Calculations on Zr2ScRu3P3 (space group Amm2) with WC (remark: doubtful: it includes the strain energy of another functional's geometry) yield an energy of mixing from ScRuP and ZrRuP in the P-62m structure of 6.642 meV/atom.